Simulation summary

When the (10-11) facet of ε-Fe3Ge (6.0 Å film) is calculated with GGA-PBEsol, the γ_surf is 2.4 J/m². When a neutral Ge vacancy in Ca2Cu3Ge [P63/mmc] (36-atom cell, from the pure elements) is calculated with HSE06 (remark: doubtful: it includes the strain energy of another functional's geometry), the E_f is 2.4 eV. We ran SG4 on monoclinic Al2Ba6Sb4SO17 [C2/m] and found that its N(E) within ~0.4 eV of EF is 0.068 states/eV per atom. When a neutral Zn interstitial in LaAg9Zn3 [P-1] (26-atom cell, from the pure elements) is calculated with r²SCAN, the E_f is 1.2 eV. We ran r²SCAN on the (010) facet of monoclinic Ga4NP2As [Cm] (3.7 Å film) and found that its nearest-neighbor distance averaged over all atoms is 2.082 Å, its z_max − z_min of the slab's atomic positions is 3.287 Å and its smallest interatomic separation is 1.847 Å. We ran r²SCAN+SOC on the (100) facet of tetragonal Pd2BaSb2 [P4/nmm] (4.7 Å film) and found that its theoretical band-gap energy is 0.0 eV. We ran GGA-PBEsol on the (010) facet of orthorhombic Sn4Ru [Ccce] (11.8 Å film) and found that its work function φ is 4.0 eV. We ran HSE06 on neutral v_Sn in triclinic SnPb3Se4 [P-1] (32-atom cell) and found that its theoretical maximum bandgap in the neighbourhood of the Fermi energy is 0.555 eV and its theoretical energy separation between the highest filled and lowest empty states is 0.000 eV. We ran r²SCAN on the (110) surface of HfZrGa2 [I41md] (6.8 Å film) and found that its N(E) within ~0.2 eV of EF is 0.790 states/eV per atom. When Ga_Zn in cubic ZnIr2Hf [Fm-3m] (1 in 8) is calculated with rev-vdW-DF2 (remark: doubtful), the N(E) within ~0.4 eV of EF is 0.425 states/eV per atom. When a neutral Pt vacancy (site 1 of 4) in Ca2HfPt7P3 [I-4m2] (26-atom cell, from the pure elements) is calculated with PET-OMat-S (machine-learned potential), the E_f is 2.2 eV. We ran r²SCAN on Al_Ga (site 1 of 2) in monoclinic GaIn3As4 [Cm] (1 in 6) and found that its unit-cell parameter a is 7.349 Å, its lattice parameter b is 4.243 Å, its c-axis lattice parameter is 27.87 Å, its mean dopant–neighbour distance over the 4 closest atoms is 2.527 Å and its volume change per atom is -0.060 %. We ran HSE06 on monoclinic ZnMg3Te4 [Cm] and found that its theoretical band-gap energy is 2.6 eV. When ZnCd3Se8 [R-3] is calculated with MACE-MPA-0 (machine-learned potential), the formation energy is -0.4 eV/atom. When the (10-10) facet of hexagonal MoHfAs [P-62m] (18.3 Å film) is calculated with GGA-PBEsol, the N(E) within ~0.2 eV of EF is 0.535 states/eV per atom. We ran AM05 on the (100) facet of tetragonal Zn5Cu4 [I4/mmm] (7.9 Å film) and found that its γ_surf is 2.2 J/m². When a 2D form of orthorhombic vanadium(IV) oxybromide (VOBr2) [Immm] (1 layer) is calculated with rVV10 (remark: doubtful), the work function φ is 6.2 eV. We ran r²SCAN+rVV10 on Sb_Ag in rhombohedral Ag3NO3Se [R3c] (1 in 12) and found that its substitution energy E_sub is 0.8 eV. When the (001) surface of Na4UO5 [I4/m] (4.6 Å film) is calculated with N12, the electron affinity (EA) is 2.1 eV. We ran OFR2 on the (010) surface of Ga2PSb [C2/m] (7.3 Å film) and found that its work function φ is 4.5 eV. When the (010) surface of BaS2 [C2/c] (7.0 Å film) is calculated with GGA-PBEsol, the γ_surf is 0.7 J/m². We ran WC on Se substituting for As in chalcopyrite CdSiAs2 [I-42d] (1 in 16) (remark: doubtful: it includes the strain energy of another functional's geometry) and found that its substitution energy E_sub is 0.3 eV. We ran r²SCAN on Ge_Pd in B2 CuPd [Pm-3m] (1 in 16) (remark: doubtful) and found that its N(E) within ~0.4 eV of EF is 0.545 states/eV per atom. When the (10-10) facet of hexagonal Sr6SiSn2 [P-62m] (14.9 Å film) is calculated with HISS (remark: doubtful: it includes the strain energy of another functional's geometry), the γ_surf is 0.6 J/m².